First-principles data

diamond cubic silicon, substitutional germanium adjacent to chromium in an interstitial position, charge +1, spin 5/2, about C2v symmetry, nucleus: Si with 4 Si at 2.35 to 2.42 Å and 1 Cr at 2.74 Å, 2.74 Å from the atom with the most spin / PBEsol on HSE06 geometries / Voronoi spin population of the atom 0.073 electrons